First-principles data

O in an interstitial site at the Σ5 (310)[001] symmetric tilt grain boundary of fcc Cu, 40-site bicrystal, 3.6 Å wide at its narrowest, GBs every 12 Å, one O atom per 0.20 nm² of GB, strained along the GB normal at 0 K with lateral lattice constants fixed, ε = 0 at the pristine bicrystal length, positive = tensile / RPBE (remark: not fully relaxed) / normal stress (at 21% strain): 5.1 GPa
interstitial O at the (11-21)[1-100] symmetric tilt grain boundary in hcp Ti, 36-site bicrystal, 5.1 Å wide at its narrowest, GBs every 13 Å, one O atom per 0.25 nm² of GB, strained along the GB normal at 0 K with lateral lattice constants fixed, ε = 0 at the pristine bicrystal length, positive = tensile / GGA-PBEsol (remark: a lower structure of the boundary may exist; the cell's two boundaries interact; the boundary hardly binds this guest, so it's unlikely to reach this coverage) / normal stress (at 18% strain): 17.0 GPa / normal stress (at 21% strain): 18.2 GPa / normal stress (at 24% strain): 18.3 GPa / normal stress (at 24.75% strain): 17.5 GPa / normal stress (at 27% strain): 18.1 GPa